DFT results

Li12Al2Si3 [R-3m] was studied in PBE, where its volume equals 15.0 Å³/atom.
Co₃NiS₄ [#5] was studied in r2SCAN, where its volume equals 17.4 Å³/atom.